* C6H28N6S6Ge2 (space group P-1): DD-r²SCANH calculated energy gap 5.0 eV